DFT results

PBEsol run on monoclinic KCr5S8 (C2/m), neutral point defect K_i, 28-atom simulation cell (remark: not the ground state) finished: total magnetic moment per cell = 29 Bohr magnetons, largest local spin magnetic moment μ_spin = 2.682 Bohr magnetons
HSE06 run on rhombohedral CaZnAsH (R-3m), (11-20) surface, slab thickness = 8.2 Å finished: calculated min. direct gap = 2.096 eV
HSE06 run on K2VBr6 (C2/m), (001) surface, 11.8 Å film finished: mean distance to the closest neighbouring atom = 2.671 Å, slab thickness between the outermost nuclei = 9.528 Å, minimum nearest-neighbour distance = 2.389 Å
EAM (force field) run on cubic TiTaWAl (F-43m) (remark: without LO-TO splitting) finished: ω_max(Γ) = 270 cm-1
HSE06 run on orthorhombic NbReS2Te2 (Imm2) finished: average DOS within approximately ±0.4 eV of the Fermi level = 0.399 states/eV per atom
HSE06 run on ZrTaCoSi2 (I-4m2), (100) surface, 7.5 Å film finished: calculated bandgap = 0.00 eV
PBEsol run on rhombohedral Hf4ZrC4N (R3m), neutral point defect N_i, 40-atom simulation cell finished: average DOS within approximately ±0.4 eV of the Fermi level = 0.158 states/eV per atom
HSE06 run on Mg4PtPdGe2 (P-6m2) finished: average DOS within approximately ±0.2 eV of the Fermi level = 0.194 states/eV per atom